When a surface Ir atom (bonded to 9 Ir, and to Cl of the adsorbate; level with the adsorbate-free surface's top heavy atom; one of 4 alike) beside reacted WOCl4 (split into Cl3OW (on Ir) and Cl (on Ir)) on bare Ir(111) slab (coverage = 0.98/nm2) is calculated with r²SCAN ΔSCF on r²SCAN+rVV10 geometries (remark: its lab check passed, but had no case like this; other products may be lower), the Ir 4f7/2 core-level binding energy relative to EF (calibrated against one experimental peak) is 60.47 eV, the XPS chemical shift of Ir 4f7/2 from the substrate component is -0.33 eV, the Ir 4f7/2 core-level shift excluding final-state screening, relative to the same line of the substrate is -0.33 eV and the relaxation contribution to the Ir 4f7/2 chemical shift with respect to the substrate peak is 0.00 eV.